Simulation summary

crystal, system, method, remark, "activation energy for permeation, from the gas phase to the top of the easiest path through the glass [eV]", "diffusion energy barrier ΔE_diff (top of the easiest pathway through the glass, with the lowest-energy site as zero) [eV]"
amorphous-phase La2Si2O7, "one Ne atom, at one cell's bottleneck, in a ring of 4 La and 4 O atoms, centred 1.61 Å from the nearest atom of the undisturbed glass, closest contact Ne to O 2.23 Å", rev-vdW-DF2 on r2SCAN+rVV10 geometries, not checked against measurements; a learned potential made the glass; bonds of the glass change, 1.61, 1.30